Computed values

formula; space group; system; theory; theoretical bandgap [eV]; measured
Zn₄Sc₅La; -; (101)-cut slab, about 10 Å thick (on the ordered crystal's own axes), with Mg for the outermost Sc; hybrid DFT (HSE06); 0.00; -
Zn5SSe2Te2; I-4m2; -; HISS+SOC; 2.09; -
ordered K₀.₅Na₀.₅CuTe; P3̄m1, No. 164; (112̄0) slab, 4.4 Å film; DFT (r2SCAN); 2.39; -
AgTa₂F₁₂; P1̄, No. 2; 2D form, 2 layers; r²SCAN+SOC; 0.00; -
Sc2Ti2Sn2O; I4/mmm; -; HISS; 0.00; -
Sn₂ZrTe₂Se₄; Cm, No. 8; -; vdW-DF2; 0.00; -
GaIrZr₄; I422, No. 97; (100) slab, 16.5 Å film; optB88-vdW; 0.00; -
Ti3Fe5RuSi3; Imm2; -; HISS+SOC; 2.06; -
Ag₂Au₂Sr; I4/mmm, No. 139; (100) slab, 6.2 Å film; vdW-DF3-opt2; 0.00; -
baddeleyite-type ScOF; -; (010) slab, 7.7 Å film; hybrid DFT (HSE06); 3.54; -
CoRuHfSc; P4mm, No. 99; -; DFT (r2SCAN); 0.00; -
SrLiSb; P4/nmm, No. 129; -; hybrid DFT (HSE06); 1.26; -
TiTaSn; -; (001) film, about 7 Å thick, with Pb for the outermost Sn; DFT (r2SCAN); 0.00; -
Ag5Cu3; C2/m; (100) surface, 9.0 Å film; hybrid DFT (HSE06); 0.00; -
Te; P2₁2₁2₁, No. 19; (010) slab, 8.5 Å film; HISS+SOC; 0.78; bulk Te (P3121): band gap 0.33 eV (298 K)
Ni₅Ir₄; I4/mmm, No. 139; (110) slab, 22.0 Å film; HSE03; 0.00; -
InGa2Bi3; P2/m; -; hybrid DFT (HSE06); 0.00; -
VNbZrCaO₈; I4̄m2, No. 119; -; DD-RSH-CAM; 5.86; -
Zn₂Rh₂Mg; P4/mbm, No. 127; (100) slab, 10.3 Å film; hybrid DFT (HSE06); 0.00; -
MgBe3Ge4P8; C2; -; evGW@r²SCAN; 1.91; -
Cs2PoAt6; Fm-3m; -; HISS; 1.86; -
Nb₂CdO₆; Amm2, No. 38; -; DFT-PBEsol; 2.99; -
NbTa₃C; C2/m, No. 12; (110) slab, 6.3 Å film; HSE12s; 0.00; -
CaHOAt; C2/m, No. 12; -; TM; 2.60; -